DFT results

dolerophanite (Cu2SO5), point defect Bi(Cu) (4-fold site), doped with 12.5% bismuth; GGA-PBEsol (remark: doubtful: the moment doesn't fit the electron count, so bands are partly filled on this k-mesh); DOS within ~0.4 eV of E_F 0.332 states/eV per atom; spin polarization near the Fermi level -6.47 %; net spin magnetisation per cell 5.081 μB; maximum spin magnetic moment on a single atom 0.535 μB
PtGe2, (110) film, about 11 Å thick, with Pd for the outermost Pt; rev-vdW-DF2; DOS within ~0.2 eV of E_F 0.355 states/eV per atom
Pt5S5Se4Te in P3m1; r2SCAN+D3(BJ); unit-cell edge length a 3.669 Å; lattice constant c 25.80 Å
SrMg3Cu in P2_1/m; HSE06; DOS within ~0.2 eV of E_F 0.450 states/eV per atom
Ba2Ag6As5(101) surface in I4/mmm, 4.5 Å thin film; GGA-PBEsol; DOS within ~0.2 eV of E_F 0.265 states/eV per atom
HgGeSb2 in I-42d, (110) surface, 11.2 Å film; GGA-PBEsol; electron affinity (EA) 4.35 eV
Sr2MgIr4Ge3 in P-4m2; r²SCAN; DOS within ~0.4 eV of E_F 0.356 states/eV per atom
Zr2BTe in P6_3/mmc; r²SCAN; DOS within ~0.2 eV of E_F 0.482 states/eV per atom; Voigt–Reuss–Hill shear modulus 86.65 GPa; Hill Young's modulus E_H 210.3 GPa; C11 214.8 GPa; C12 65.69 GPa; C13 75.36 GPa
BiSbTe3 in Pmn2_1; r2SCAN+D3(BJ) (remark: doubtful); conduction-band effective mass 0.23 m0
BaCu2Al(010) surface in Pmmn, 3.5 Å thin film; HSE06 (remark: doubtful); DOS within ~0.2 eV of E_F 0.568 states/eV per atom
TaMoRuCoRh4 in Amm2; r²SCAN; volume 13.8 Å³ per atom
Sc4RhGa3(110) surface in P4/mmm, 7.0 Å thin film; HSE06; DOS within ~0.2 eV of E_F 0.606 states/eV per atom
SrCuInS3 in Cmcm; GGA-PBEsol; unit-cell edge length a 3.855 Å; lattice parameter b 12.49 Å; lattice constant c 10.04 Å
Pd2AuZn6(10-10) surface in P-62m, 6.4 Å thin film; TM (remark: doubtful: it includes the strain energy of another functional's geometry); surface formation energy 1.60 J/m²
ilmenite ZnSnO3, point defect C(Zn), site fraction 1/8; PBE0; theoretical HOMO-LUMO energy gap ΔE_HL 2.241 eV
Ru2CoCu in P-6m2, (11-20) surface, 3.9 Å film; GGA-PBEsol; net magnetization 0.68 μB per atom
Hf3Ir2CuAl3 in P31m; GGA-PBEsol; DOS within ~0.4 eV of E_F 0.359 states/eV per atom
Ag2Ga2SSe3 in C2, point defect In(Ga), site fraction 1/8; DD-RSH-CAM; theoretical maximum gap around the Fermi energy 2.006 eV; theoretical HOMO-LUMO energy gap ΔE_HL 2.006 eV
Y6CoBr10(010) surface in P-1, 8.0 Å thin film; r²SCAN; surface formation energy 0.10 J/m²
HfTaNb4N6 in P-6m2; HSE06; DOS within ~0.4 eV of E_F 0.165 states/eV per atom; Voigt–Reuss–Hill shear modulus 223.0 GPa; Hill Young's modulus E_H 549.6 GPa; C11 652.5 GPa; C12 213.7 GPa; C13 160.7 GPa
Zr2CoPtCu2Al2 in P-4m2; GGA-PBEsol; volume 14.9 Å³ per atom
A15 Nb3Ir, point defect Pd(Nb), site fraction 1/24; r²SCAN; unit-cell edge length a 5.138 Å; mean distance between the dopant and its 14 nearest neighbours 2.983 Å; relative variation of the volume per atom -0.718 %
La2Pd2Au3(001) surface in C2/m, 13.4 Å thin film; HSEsol; DOS within ~0.2 eV of E_F 0.411 states/eV per atom
MoPt2Si3 in Pmc2_1; HSE06; theoretical electronic band gap 0.00 eV
NiSnBi in R-3m; GGA-PBEsol; lowest optical phonon frequency at Γ (imaginary shown as negative) 46.93 cm⁻¹
La2AuP2O in C2/m; vdW-DF-C09 (remark: doubtful: it includes the strain energy of another functional's geometry); heat of formation -1.82 eV atom⁻¹
ZrTiPd2Cu2In2 in P-4m2, point defect Nb(Zr), site fraction 1/4; GGA-PBEsol; substitution energy 1.23 eV
B2 TiRu in Pm-3m, point defect Mg(Ru), site fraction 1/16; HSE06; DOS within ~0.4 eV of E_F 0.185 states/eV per atom
Y2Sc2AlN5 in C2/m; TASK; theoretical lowest direct bandgap 2.001 eV
PbClI in P3m1, two-dimensional crystal, 4-layer slab; MS0 (remark: doubtful); electron affinity (EA) 3.66 eV
Nb2CSe2, point defect P(C) in a sheet, site fraction 1/9; SG4 (remark: doubtful: it includes the strain energy of another functional's geometry); substitution energy 0.37 eV
Ge5S2Se2Te in R3m; LDA; theoretical lowest direct bandgap 0.537 eV